First-principles data

Compound & Symmetry & Method & Result \\
\hline
Cd$_5$OSe$_4$ & No. 119 & r²SCAN+D3(BJ) & E$_{form}$ -0.78 eV per atom \\
Ti$_2$NbSi$_2$ & No. 127 & PET-OMat-S (machine-learned potential) & atomic volume 15.6 Å^3/atom \\